DFT results

ωB97M-V/SMD//B3LYP-D4 predicts that the transition state in the aqueous cleavage of the Ge-H bond of GeH(GeH3)2-H (a cluster model of germanium) by HF2⁻ (4 further explicit waters, etchant at 1 mol/L, direct path with no adduct; at this point: Ge-F forms, Ge-H breaks and H transfer) has a WBI(Ge–H_leaving) of 0.34, an intrinsic atomic orbital partial charge on the central germanium atom of 0.43 e, an IAO atomic charge on the departing H atom of -0.23 e and a Wiberg bond index of the forming Ge–F bond of 0.33. HSE06 predicts that an O vacancy with 2 neighboring O replaced by 2 N, near the a-HfO₂/a-In₂O₃ interface (5.4 Å into the amorphous HfO2 from interface 1) (remark: one site in one model; shallow levels aren't counted; the defect moves or rebonds away from this site; includes a wider rearrangement of the stack) has an only stable charge state within the gap of amorphous In₂O₃ of 4 e. r2SCAN (VASP) predicts that substitutional Zn on the Ga sublattice at an anti-phase boundary on (110) in GaP [F4̄3m] (after sliding sideways from the ideal structure, charge -1, relative to its site in the bulk) (remark: not checked against measurements; the reference site may not be converged) has an E_site at d = 0.9 Å from the fault center (neighbors: 3 P, 1 Ga) of 0.249 eV, a site energy ΔE for 4-fold P coordination, 2.9 Å from the central plane of the planar defect of -0.068 eV, a site energy ΔE for 4-fold P coordination, 4.9 Å from the central plane of the planar defect of 0.016 eV and a site energy ΔE for 4-fold P coordination, 6.8 Å from the central plane of the planar defect of -0.029 eV. r2SCAN gives a Ga atom (bonded to 6 O; 2.55 Å from the defect) at interstitial H (charge -1; as a hydroxyl; nearest metals Ga at 2.3 Å, Ga at 2.5 Å, Ga at 2.6 Å, Ga at 2.9 Å and Ga at 3.2 Å) in a-Ga₂O₃ (remark: not checked against measurements; a learned potential made the glass; metals trap two of the electrons, and in HSE06 such forms are almost never as stable as charge +1; includes a lasting rearrangement of the glass; without the cell's charged background, about 0.2 eV higher per unit of positive charge; with the core hole its sign may differ) an initial-state contribution to the Ga 1s binding energy shift from the average over Ga atoms in the defect-free film of -0.38 eV and a change in the atom's initial-state Ga 1s binding energy on introducing the defect of 0.12 eV. ωB97M-V//ωB97X-D3(BJ) predicts that the gas-phase dissociation Mo(SiMe3)F5 → Mo(SiMe3)F4 + F (remark: not checked against measurements; the neutral has a lower form) has a ΔE_diss(0 K) of 3.63 eV. ωB97M-V//ωB97X-D3(BJ) predicts that e + AlCl(OSiH₃) → Cl + Al(OSiH₃)+ + 2e (dissociative ionization, gas phase) (remark: not checked against measurements) has a thermodynamic threshold (T = 0 K) of 11.80 eV. r2SCAN ΔSCF on HSE06 geometries predicts that an O atom (bonded to 2 Si at 1.64 Å with an angle of 128°; 3.6 Å from the defect's centre; 3.1 Å into the amorphous SiO2 from the interface) at a Si dangling bond (backed by three O) (charge 0; spin moment 1 μB; 3.5 Å into the amorphous SiO2 from the interface) in a stack of SiO2 on Si(110) (model 2) (remark: atoms' shifts narrowly missed their lab check; one small model of the interface; the mean of any spin-split line) has an O 1s core-level shift with respect to the mean binding energy in the interior of a-SiO₂ without the defect of -0.13 eV. ωB97M-V/SMD//B3LYP-D4 with no outer waters predicts that [CoF₃(OH)(H₂O)₂]⁻ in aqueous solution (octahedral, singlet) (remark: a species may have a lower form) has a lowest Wiberg index of any cobalt–fluorine bond of 0.36, a highest cobalt–fluorine Wiberg bond order of 0.40, a Wiberg index W_Co–OH of 0.56, a lowest Co–O(H2O) WBI of 0.22 and a highest WBI among the Co–H2O bonds of 0.27. transition-state theory on optB88-vdW//r2SCAN+rVV10 predicts that the reaction [C4H4N]* + Hf(NMe2)4 → NMe2* + [C4H4N]Hf(NMe2)3 (Hf(NMe2)4 = tetrakis(dimethylamido)hafnium) at a full inhibitor layer of pyrrole (bound by pyrrole + OH* → C4H4N* + H2O; 3.3 per nm²) on amorphous HfO₂ film surface with an areal OH density of 6.7/nm² (1.19 nm² cell, gas at 10 Pa) (remark: not checked against measurements; from a constrained structure, not a true saddle; in the adsorbed product the ligand only bridges to the surface; one patch of a glass that a learned potential made; other bonds change too; the constraint may raise the top; with estimated vibrations) has a lg(r_net / s⁻¹) per site, competing pathways excluded, T = 150 °C of -11.9, a lg(r_net / s⁻¹) per site, competing pathways excluded, T = 250 °C of -11.1 and a lg(r_net / s⁻¹) per site, competing pathways excluded, T = 350 °C of -10.5. r2SCAN ΔSCF on r2SCAN+rVV10 geometries gives an F atom (in CHF2; bonded to C; one of 2 alike) of reacted CF2 (turned into CH2F2O (with H2O from the slab, with no bond to the surface)) on am-Al₂O₃ with a surface OH concentration of 7.2 per nm² (coverage 0.90 per nm²) (remark: not checked against measurements; one small patch, and a learned potential made the glass; the surface is metastable, as it has a lower form; other products may be lower) a ΔEB(F 1s) relative to C-bonded F in CF₂ gas of -2.03 eV, an initial-state contribution to the F 1s core-level shift relative to F bonded to C in gas-phase CF₂ of -0.94 eV and an electronic relaxation part of the fluorine 1s XPS shift, referenced to F attached to C in CF₂ vapour of -1.09 eV. r2SCAN ΔSCF predicts that an O atom (neighbours Zn at 2.09 Å (which has 4 O), In at 2.11 Å (5 O), In at 2.19 Å (6 O), In at 2.22 Å (5 O); 2.65 Å from the defect) at an O vacancy (charge 0; the missing O was bonded to 2 In and 1 Ga; nearest metals Ga at 1.7 Å, In at 2.0 Å, In at 2.5 Å, Zn at 2.9 Å and In at 3.0 Å) in a-InGaZnO₄ obtained at a quenching rate of 270 K ps⁻¹ (remark: not checked against measurements; a learned potential made the glass) has a ΔEB(O 1s) with respect to the pristine-film O average of 0.14 eV. r2SCAN with semicore states predicts that an In atom (bonded to 5 O at 2.07 to 2.31 Å) in amorphous In-Ga-Zn-O (In:Ga:Zn = 2:1:1) (defect-free, quenched sample 1) (remark: such values missed their lab check, which had only other elements; a learned potential made the glass) has a ¹¹⁵In C_Q of -277 MHz. r2SCAN + spin-orbit coupling + Boltzmann transport with a constant mean free path predicts that YNi₃Ga₂ [P6/mmm] (r2SCAN structure) (remark: the same calculation in r2SCAN missed its lab check; the mean Hall coefficient's sign depends on the scattering that is assumed; so anisotropic that a polycrystal's value can lie far from the mean) has an ordinary RH (B ∥ a, B → 0, 295 K) of -2.21 ×10⁻¹⁰ m³/C, an ordinary Hall coefficient R0 in the low-field limit (T = 295 K, H ∥ c, negative for electrons) of -4.26 ×10⁻¹⁰ m³/C and a directionally averaged low-field Hall coefficient R0 at T = 295 K of -2.89 ×10⁻¹⁰ m³/C. ωB97M-V//ωB97X-D3(BJ) gives the gas-phase dissociation Co(CO)2(NO)(CNMe)⁺ → Co(CO)(NO)(CNMe) + CO⁺ (CNMe: methyl isocyanide) (remark: not checked against measurements; spin-contaminated) a dissociation energy (T = 0 K) of 8.66 eV. LC-ωPBE-D3(BJ)/SMD//B3LYP-D4 predicts that the aqueous cleavage of the Si-N bond of Si(OH)3-NHSiH3 (a cluster model of silicon nitride) by NH2OH (by its O) (3 further explicit waters, etchant at 1 mol/L, associative path) (remark: this method missed its lab check; the change with temperature is unreliable; ωB97M-V's Si-N barriers are far below those from measured etch rates) has a log10 of the pseudo-first-order Eyring rate constant per bond in s⁻¹ at 80 °C and 1 mol/L etchant of -0.5. spin-polarized r2SCAN+rVV10 on geometries relaxed without spin gives the short-circuited TiN(111)/Pca2_1-Hf₀.₅Zr₀.₅O₂(001)/TiN(111) heterostructure with each electrode terminated by its Ti plane (8 cation planes thick, ordered alloy, rock-salt TiN strained to fit the film, abrupt single-domain model, polarization counted from cubic fluorite, polarized from bottom to top, with one O vacancy between cation planes 4 and 5 from the bottom, on a site that is fourfold in the bulk, one per 79 Å², neutral cell) (remark: not checked against measurements; the film became distorted at an interface) a VFE (uncorrected, relative to O₂ at 0 K) of 6.50 eV. r2SCAN+rVV10//rev-vdW-DF2 gives protonation of adsorbed acac by NH₃* to form Hacac* and NH₂* on Ni(111) (Hacac: acetylacetone (enol), acac: acetylacetonate) (remark: not checked against measurements) a surface reaction energy ΔE, each adsorbate in its own cell of 0.65 eV. ωB97M-V//ωB97X-D3(BJ) gives the gas-phase dissociative electron attachment e⁻ + AcOnBu → CH3C(O)OCH2 + nPr⁻ (parent molecule: butyl acetate) (remark: not checked against measurements; a structure keeps a stray imaginary mode) a thermodynamic threshold (T = 0 K) of 3.82 eV. ωB97M-V//ωB97X-D3(BJ) gives the gas-phase dissociative electron attachment e⁻ + GeMe3(SiH3) → GeMe2(SiH3) + CH3⁻ (remark: not checked against measurements) a thermodynamic threshold (T = 0 K) of 3.24 eV. scalar-relativistic MP2 gives an isolated pair of neutral Ni and Cd atoms (lowest electronic state found, head-on collision, by centre-of-mass energy) (remark: not checked against measurements; less sure, as one determinant describes the pair poorly; far from CCSD(T), as second order isn't enough) a minimum approach distance at an energy of 10 eV of 1.567 Å. HSE06 on r2SCAN geometries predicts that an O atom (bonded to 3 In and 1 Zn; 3.07 Å from the defect) at an O vacancy holding one H (charge +1; as H on metal; the missing O was bonded to 3 In and 1 Zn; nearest metals Zn at 1.9 Å, In at 2.2 Å, In at 2.6 Å, In at 2.7 Å and Zn at 2.7 Å) in amorphous In-Zn oxide (In:Zn = 1:1) (remark: such values missed their lab check; a learned potential made the glass) has a ¹⁷O quadrupole coupling C_Q (eQV_zz/h) of -2.86 MHz. r2SCAN-D4//ωB97X-D3(BJ) predicts that the gas-phase ligand exchange TiCl4 + SiH(CH3)3 → TiHCl3 + SiCl(CH3)3 (remark: not checked against measurements) has a H(TS) − H(separated reactants) at 298 K on the singlet (S = 0) surface of 96.8 kJ mol⁻¹. LAK on r2SCAN geometries gives an O atom (bonded to 3 In; 3.18 Å from the defect) at an O vacancy (charge +2; the missing O was bonded to 4 In; nearest metals In at 2.2 Å, In at 2.2 Å, In at 2.7 Å, In at 3.4 Å and In at 3.7 Å) in amorphous In-Ga-Zn-O (In:Ga:Zn = 4:1:1) (remark: such values missed their lab check; a learned potential made the glass; includes a lasting rearrangement of the glass) a ¹⁷O quadrupole coupling C_Q (eQV_zz/h) of 4.51 MHz. harmonic transition-state theory on r2SCAN+rVV10//rev-vdW-DF2 gives conversion of surface-bound cyclo[C(C(C)(CH₃))CHCHC(CH)CHCH] to cyclo[C(C(C)(CH₃))CHCHC(C)CHCH] by O adatoms, with OH* as co-product, on Ru(101̄1) (remark: the same calculation in rev-vdW-DF2 missed its lab check on barriers) a log10 of the forward rate coefficient in s⁻¹ per surface site at 200 °C, for unit coverages of the reactants of 0.3, a log10 of the forward rate coefficient in s⁻¹ per surface site at 300 °C, for unit coverages of the reactants of 2.5, a log10 of the forward rate coefficient in s⁻¹ per surface site at 400 °C, for unit coverages of the reactants of 4.1 and a log10 kb (s⁻¹ per site, unit coverages) at 300 °C of 4.8. r2SCAN-D4//ωB97X-D3(BJ) predicts that the oxidative addition reaction IrCl(CO)₃ + Si₂H₆ → Ir(SiH₃)₂Cl(CO)₃ in the gas phase (remark: the same calculation in ωB97M-V missed its lab check on transition metals' reaction enthalpies) has a 298 K reaction enthalpy of -89.3 kJ mol⁻¹. scalar-relativistic PBE0 gives an isolated neutral Mg–Cu atom pair (lowest electronic state found, relative to the separate atoms) (remark: not checked against measurements) an interatomic potential energy U(r) at r = 0.45 Å of 936.8 eV, an interatomic potential energy U(r) at r = 0.5 Å of 687.8 eV, an interatomic potential energy U(r) at r = 0.6 Å of 394.9 eV, an interatomic potential energy U(r) at r = 0.7 Å of 240.4 eV, an interatomic potential energy U(r) at r = 0.8 Å of 146.3 eV and an interatomic potential energy U(r) at r = 0.9 Å of 87.98 eV. r2SCAN gives the N-Si pair (N_O–Si_Zr) in monoclinic ZrO₂ (charge +3, at a 3-fold site of O, C1 symmetry, local vibrational mode: the only one) a mode kinetic energy fraction on the defect N of 0.58, a fraction of the mode's kinetic energy on one O atom 1.41 Å from the defect N atom of 0.26, a fraction of the mode's kinetic energy on one O atom 1.45 Å from the defect N atom of 0.11 and a mode kinetic energy fraction on the defect Si of 0.03. LAK on r2SCAN geometries predicts that an O atom (bonded to 2 Ga and 1 Zn; 3.96 Å from the defect) at an O vacancy (charge +2; the missing O was bonded to 1 In, 1 Ga and 2 Zn; nearest metals In at 2.4 Å, Zn at 2.5 Å, Zn at 2.8 Å, Ga at 3.0 Å and Ga at 3.3 Å) in amorphous In-Ga-Zn-O (In:Ga:Zn = 1:3:2) (remark: such values missed their lab check; a learned potential made the glass) has a ¹⁷O quadrupole coupling C_Q (eQV_zz/h) of 5.57 MHz. r2SCAN predicts that a Ga atom (bonded to 5 O; 3.88 Å from the defect) at an O vacancy (charge 0; the missing O was bonded to 3 Ga; nearest metals Ga at 1.4 Å, Ga at 1.6 Å, Ga at 2.3 Å, Zn at 3.2 Å and Ga at 3.3 Å) in non-crystalline Ga-Zn oxide of metal composition Ga:Zn = 2:1 (remark: such values missed their lab check; a learned potential made the glass) has a nuclear quadrupole coupling constant C_Q of ⁷¹Ga of -16.2 MHz and an electric-field-gradient (EFG) asymmetry η of 0.67. DD-RSH-CAM predicts that W on Al's site in zinc-blende AlAs [F-43m] has a most positive stable charge of 1 e and a lowest value of q among the stable charge states of -1 e. PBE0-D3(BJ) gives the gas-phase reaction In(allyl)3 → In(allyl)2 + allyl (remark: not checked against measurements) a DH_298 (bond dissociation enthalpy) of 169.7 kJ mol⁻¹ and a reaction entropy ΔSr (298 K, 1 bar) of 180 J/(mol K). optB88-vdW//r2SCAN+rVV10 gives the reaction C2H2N3* + H* → triazole at a full inhibitor layer of 1,2,4-triazole (bound by triazole + OH* → C2H2N3* + H2O; 3.4 per nm²) on amorphous SiO₂ film surface with an areal OH density of 4.1/nm² (1.45 nm² cell) (remark: r2SCAN+rVV10 missed its lab check on layers' densities and losses; a lower path may exist; one patch of a glass that a learned potential made; the products lie above the transition state; the slab has a lower form) an Ea of 0.98 eV.